Calculated properties

Au2In2S3Te (No. 5) by AM05 -> volume 25.5 Å3/atom
Pd4Cu2InGa (I4/mmm) by AM05 -> reflectance at 589 nm 61.20 %, refractive index at 589 nm 2.481, imaginary refractive index (589 nm) 3.668, refractive index at 193 nm 1.462, imaginary refractive index (193 nm) 1.677
Al4P3Sb (P-4m2) by DFT-r2SCAN -> calculated min. direct gap 1.157 eV
C2MoSi (No. 115), at p = 2.5 GPa by DFT-r2SCAN -> D(E) averaged from about 0.2 eV below to about 0.2 eV above EF 0.688 states/eV per atom, average vF 3.815 10⁵ m/s
silver bismuth disulfide (AgBiS2) (No. 99) by RPA@r2SCAN -> heat of formation -0.30 eV per atom [observed: AgBiS2 (phase not stated): formation enthalpy -118.6 kJ/mol (298 K, EMF)]
AsC2Nb4Zn (No. 187), under biaxial strain of +0.75% in the (0001) plane by DFT-r2SCAN -> unit-cell parameter a 3.275 Å, lattice parameter c 12.55 Å, volumetric mass density 7.633 g/cm³, mean nearest-neighbor separation 2.340 Å, shortest Nb–neighbor distance in the first coordination shell 2.186 Å, first-shell Nb bond distance (max.) 2.246 Å
CuNiPdSi3Y3 (No. 174) by TM -> volume 17.3 Å3/atom
Ni8Zn (I4/mmm) by PBEsol+DMFT -> long-time d-shell moment in the paramagnet (maximum over sites) 0.275 μB, largest unscreened (instantaneous) d-shell local moment 1.023 μB, QP mass enhancement 2.137
AgHgLa2 (No. 225) by DFT-r2SCAN -> volumetric mass density 8.457 g/cm³, mean nearest-neighbor separation 3.344 Å, unit-cell parameter a 7.722 Å, average distance from the Hg site to its 8 nearest neighbors 3.344 Å
Fe2MnNi2Pd (No. 47) by DFT-PBEsol (remark: not the ground state; doubtful) -> D(E) averaged from about 0.2 eV below to about 0.2 eV above EF 1.097 states/eV per atom, maximum local spin moment 2.640 μB
NaBH4 (Cmcm) by DFT-PBEsol -> volume 9.6 Å3/atom
Cu7Ru (No. 225) by DFT-PBEsol -> calculated electronic band gap 0.00 eV
Ga2Se2Te (No. 109), under biaxial strain of +1.5% in the (001) plane by MACE-MPA-0 (machine-learned potential) -> strain energy Es 2.210 meV/atom, mean in-plane stress σ∥ (positive = tensile) 0.769 GPa
CrOCl, sheet, +1% uniaxial strain in its plane, at right angles to a shortest lattice vector, other dimensions held by DFT-PBEsol -> calculated electronic band gap 0.66 eV
CoNbScZn (No. 99) by DFT-PBEsol -> volume 15.4 Å3/atom
Al2NbO8Ta (No. 30), at p = 12 GPa by DFT-r2SCAN -> unit-cell parameter a 4.694 Å, lattice parameter b 4.413 Å, lattice parameter c 11.13 Å, volumetric mass density 6.564 g/cm³, mean nearest-neighbor separation 1.857 Å
C2CdPbZr4 (No. 187), cell parameters taken from Zr4GeCdC2 by DFT (LDA) -> D(E) averaged from about 0.2 eV below to about 0.2 eV above EF 0.535 states/eV per atom
KNbS3 (No. 38) by vdW-DF3-opt1 -> K0 48 GPa
Al2C3V5 (No. 166) by DFT-PBEsol (remark: without LO-TO splitting) -> highest optical phonon frequency at Γ 720 cm^-1
As2BGa2N (No. 156) by DFT-r2SCAN -> D(E) averaged from about 0.4 eV below to about 0.4 eV above EF 0.066 states/eV per atom
Ti4Ru2NiAl9 (P4mm) by PET-OMat-S (machine-learned potential) -> heat of formation -0.43 eV per atom
Sc4PAsBi2 (P2/m), -3% biaxial strain in the (010) plane by r2SCAN+rVV10 -> D(E) averaged from about 0.2 eV below to about 0.2 eV above EF 0.202 states/eV per atom
HfRhSn (No. 62) by DFT-r2SCAN -> heat of formation -0.65 eV per atom
Ge4Ir3Ni (No. 6) by DFT-r2SCAN -> unit-cell parameter a 5.496 Å, lattice parameter b 3.536 Å, lattice parameter c 6.231 Å, volumetric mass density 12.70 g/cm³, mean nearest-neighbor separation 2.445 Å, lattice parameter β (conventional cell) 90.11 degrees